DFT results

In the lab, NiAl2O4 (spinel, Fd-3m) shows an optical gap of 3.34 eV (ceramic, 298 K, direct-transition plot, UV-Vis absorption). HSE06 hybrid DFT predicts that nickel aluminate (Imma, orthorhombic) has a calculated band gap of 5.08 eV.